DFT results

Formula  Symmetry  Functional  Remark  Net magnetic moment [μB per atom]
Sr3HgHf2Zr2O12  P1, #1  r²SCAN  -  0.0
Sc5Se4  R-3m, #166  GGA-PBEsol  the magnetic order is undecided  0.1
(NF3)(CF4)  R3m, #160  r2SCAN+rVV10  -  0.0
Mg6SiO8  Fm-3m, #225  r²SCAN  -  0.0